Q: What does RPBE give for the (001) surface of TlAgTe2 (P4/nmm) (remark: relaxed again to a c axis 9% longer than its try's)?
A: The adsorption energy of O by RPBE is 1.89 eV.

Task: estimate the r2SCAN result for K2HgGeS4 (No. 121).
Answer: calculated band gap 2.59 eV

Q: What does r2SCAN give for AmN (Fm-3m)?
A: The shear modulus is 86 GPa and the Young's modulus is 217 GPa.

Q: What does r2SCAN+rVV10 give for the (110) facet of B5AsP4 (No. 82) (remark: may be polar)?
A: The surface energy is 2.42 J/m².

Q: What does r2SCAN give for the (111) surface of IrInSn (F-43m)?
A: The surface energy is 0.86 J/m².

Q: What does HSE06 give for Sr3AlN3 (No. 14)?
A: The calculated band gap is 2.92 eV.

Task: estimate the r2SCAN result for Mg5Rh4Hg2 (No. 139).
Answer: bulk modulus 91 GPa

Q: What does an optimally tuned hybrid (PBE-based) give for kyanite-type Al2GeO5 (No. 2)?
A: The tuned share of exact exchange at short range is 32.3 % and the spread of the Wannier function that it's tuned on is 0.85 Å².

Q: What does HSE06 give for CsCuHfSe3 (No. 63) (elements: metals)?
A: The energy of the cheapest swap of two unlike atoms is 1.87 eV.

Q: What does r2SCAN+rVV10 give for the (10-11) surface of WO2F2 (R3c) (remark: may be polar)?
A: The surface energy is 1.54 J/m².

Task: estimate the r2SCAN result for Fe7Co11 (No. 65).
Answer: volume 11.3 Å³ per atom

Task: estimate the r2SCAN result for Zr5TaNi6 (No. 38).
Answer: bulk modulus 157 GPa